Within r²SCAN+rVV10, monoclinic Ge4SSeTe2 in Pm, no. 6 is found to have a lattice constant a of 4.645 Å, a unit-cell parameter b of 3.928 Å, a unit-cell parameter c of 11.15 Å, a mass density of 5.360 g/cm3, an average nearest-neighbor distance ⟨d_NN⟩ of 2.594 Å and a conventional unit cell angle β of 90.46 degrees.